B on C's site next to B on Si's site in 3C-SiC (space group F-43m) (3C polytype, charge +1, spin 1/2, about Cs symmetry, nucleus: B with 3 Si at 1.93 to 1.99 Å, part of the defect and with the most spin) was studied in r2SCAN on HSE06 geometries (remark: probably depends on the cell's size; in a test radical the isotropic part was over 25% off the all-electron value), where its isotropic ¹¹B hyperfine coupling a equals 19.9 MHz and its axial ¹¹B hyperfine coupling b (A∥ = a + 2b) equals 17.2 MHz.
The B_Mg-N_O complex in magnesium oxide (space group Fm3̄m) (charge -1, spin 1/2, about Cs symmetry, nucleus: B with 1 N at 1.42 Å, 1 O at 1.50 Å and 1 Mg at 2.38 Å, part of the defect and with the most spin) was studied in r2SCAN on HSE06 geometries (remark: this charge is never the stable one; in a test radical the isotropic part was over 25% off the all-electron value), where its isotropic ¹¹B hyperfine coupling a equals 796 MHz and its axial ¹¹B hyperfine coupling b (A∥ = a + 2b) equals 34.1 MHz.
The Si_B-v_N complex in boron nitride (space group F4̄3m) (charge +1, spin 1/2, about Cs symmetry, nucleus: B with 4 N at 1.55 to 1.56 Å, 2.47 Å from the atom with the most spin, mean of 2 alike) was studied in r2SCAN on HSE06 geometries (remark: in a test radical the isotropic part was over 25% off the all-electron value), where its isotropic ¹¹B hyperfine coupling a equals 12.9 MHz and its axial ¹¹B hyperfine coupling b (A∥ = a + 2b) equals 1.86 MHz.
The B_Al-Li_Al complex in 2H-aluminum nitride (charge -1, spin 1/2, about C1 symmetry, nucleus: B with 4 N at 1.60 to 1.67 Å, part of the defect, 1.6 Å from the atom with the most spin) was studied in r2SCAN on HSE06 geometries (remark: in a test radical the isotropic part was over 25% off the all-electron value), where its isotropic ¹¹B hyperfine coupling a equals -25.6 MHz and its axial ¹¹B hyperfine coupling b (A∥ = a + 2b) equals 2.25 MHz.
The B_Si-Naᵢ complex in alpha-quartz silica (space group P3₂21) (charge +1, spin 1/2, about C1 symmetry, nucleus: B with 3 O at 1.35 to 1.39 Å, part of the defect, 2.57 Å from the atom with the most spin) was studied in DD-PBE0 on HSE06 geometries (remark: not fully relaxed), where its isotropic ¹¹B hyperfine coupling a equals -0.28 MHz, its axial ¹¹B hyperfine coupling b (A∥ = a + 2b) equals 1.20 MHz, its quadrupole coupling eQVzz/h of ¹¹B equals 3.54 MHz and its net spin on the atom (in its Voronoi cell) equals -0.002 electrons.